DFT results

cubic Sc2O3, missing oxygen atom (V_O), N↑ − N↓ equivalent to 0 μB at q = 0 and 1 μB at q = -1 by HSE06 (remark: such values missed their lab check) → emission width at 0 K (hole capture at charge -1) 0.53 eV
ordered Hf0.5Zr0.5O2 (Pc), complex formed by a hydrogen interstitial and fluorine replacing oxygen (H_i–F_O), O site, 1 Hf + 2 Zr neighbours at a mean 2.11 Å, net moment 1 μB at charge +1 and 0 μB at charge 0, metastable form at charge 0 by HISS (remark: one charge is never the lowest (negative U); the host also self-traps holes; such values missed their lab check) → emission width at 0 K (hole capture at charge 0) 0.50 eV
beta-Ga2O3, selenium replacing oxygen (Se_O), O sublattice position coordinated by 3 Ga atoms, mean separation 1.91 Å, total spin magnetization 1 μB (charge state +3), 0 μB (charge state +2) by HISS (remark: one charge is never the lowest (negative U); such values missed their lab check) → emission width at 0 K (electron capture at charge +3) 0.54 eV
α-quartz SiO2, complex formed by a lithium interstitial and magnesium replacing silicon (Li_i–Mg_Si), N↑ − N↓ equivalent to 2 μB at q = +1 and 1 μB at q = 0 by DD-r2SCAN (remark: the spin is unsure; such values missed their lab check) → emission width at 0 K (electron capture at charge +1) 0.75 eV, emission width at 0 K (hole capture at charge 0) 0.73 eV
4H-SiC, complex formed by a missing carbon atom and fluorine replacing carbon (V_C–F_C), one C(h) and one C(k) site, total magnetic moment 0 μB in charge state +1 and 1 μB in charge state 0, metastable configuration for charge 0 by DD-r2SCAN (remark: it has rearranged away from the named sites; such values missed their lab check) → emission width at 0 K (electron capture at charge +1) 0.38 eV, emission width at 0 K (hole capture at charge 0) 0.40 eV
bixbyite Y2O3, missing yttrium atom (V_Y), Y sublattice position coordinated by 6 O atoms, mean separation 2.28 Å, total spin magnetization 1 μB (charge state -2), 0 μB (charge state -3) by r2SCAN (remark: one charge is never the lowest (negative U); such values missed their lab check) → emission width at 0 K (electron capture at charge -2) 0.55 eV
diamond cubic Si (Fd-3m), Au on Si's site next to interstitial C, net spin 1 μB at charge 0 and 0 μB at charge -1 by DD-r2SCAN (remark: the spin is unsure; the same atoms are lower as another defect; may be a broken-symmetry spin state; such values missed their lab check) → emission width at 0 K (electron capture at charge 0) 0.10 eV, emission width at 0 K (hole capture at charge -1) 0.10 eV
2H-WSe2 (P6_3/mmc), titanium replacing tungsten (Ti_W), N↑ − N↓ equivalent to 0 μB at q = 0 and 1 μB at q = -1 by HSE06 (remark: the spin is unsure; such values missed their lab check) → emission width at 0 K (electron capture at charge 0) 0.03 eV, emission width at 0 K (hole capture at charge -1) 0.04 eV
cuprite Cu2O, hydrogen interstitial (H_i), total magnetic moment 0 μB for q = +1 and 1 μB for q = 0, metastable configuration at q = +1 by DD-r2SCAN (remark: such values missed their lab check) → emission width at 0 K (electron capture at charge +1) 0.15 eV, emission width at 0 K (hole capture at charge 0) 0.14 eV
wurtzite AlN, technetium replacing aluminum (Tc_Al), N↑ − N↓ equivalent to 1 μB at q = +1 and 0 μB at q = 0 by DD-r2SCAN (remark: such values missed their lab check) → emission width at 0 K (electron capture at charge +1) 0.51 eV, emission width at 0 K (hole capture at charge 0) 0.51 eV
zinc-blende CdTe (F-43m), Ti on Cd's site, net spin 1 μB at charge +1 and 2 μB at charge 0 by HISS (remark: such values missed their lab check) → emission width at 0 K (electron capture at charge +1) 0.16 eV, emission width at 0 K (hole capture at charge 0) 0.16 eV
A-type La2O3, antimony replacing lanthanum (Sb_La), total magnetic moment 1 μB for q = -1 and 0 μB for q = -2, metastable configuration at q = -1 by HSE06 (remark: one charge is never the lowest (negative U); such values missed their lab check) → emission width at 0 K (electron capture at charge -1) 0.45 eV